Simulation summary

Formula, Space group, Case, Method, Result
Ni₃Co₄Mn, P-4m2, "neutral Ni vacancy (next to 8 Co, 2 Mn and 2 Ni), supercell size: 32 atoms", r2SCAN meta-GGA, density of states within about 0.4 eV of the Fermi level 0.807 states/eV per atom; spin polarisation near the Fermi level -60.06 %; net spin moment of the cell 50.15 μB; largest spin moment on one atom 3.360 μB
Mo₂Zr Laves phase, -, "vanadium replacing Mo, 1 of 16 replaced", GGA-PBE, density of states within about 0.4 eV of the Fermi level 0.642 states/eV per atom
TaWS3Se, P3m1, -, LDA+SOC, density of states within about 0.4 eV of the Fermi level 0.339 states/eV per atom
Nb2W2SSe7, P3m1, "neutral W-on-Nb antisite (site 1 of 2), 48-atom cell", GFN1-xTB (tight binding), density of states within about 0.4 eV of the Fermi level 0.524 states/eV per atom
AlV₆Sb, Pm-3, -, vdW-DF, density of states within about 0.4 eV of the Fermi level 1.204 states/eV per atom
MoSi2-type CuHf₂, -, -, GGA-PBE, density of states within about 0.4 eV of the Fermi level 0.592 states/eV per atom
Zr₃HfCN₃, Amm2, "neutral C vacancy, supercell size: 32 atoms", GGA-PBEsol, density of states within about 0.4 eV of the Fermi level 0.301 states/eV per atom
AlCu₃, P2₁/m, "Zn replacing Al, with 12.5% zinc", GGA-PBEsol, density of states within about 0.4 eV of the Fermi level 0.285 states/eV per atom